First-principles data

compound; space group; case; method; result
BaCa4Ge2N6; #12; -; DFT-r2SCAN; incompressibility 87 GPa
PtAg2H2; Cmcm; spin-orbit: if heavy; the bands' velocities (r2SCAN, with PBEsol's spin-orbit correction); plasma frequency (r2SCAN, with any SOC correction) 5.33 eV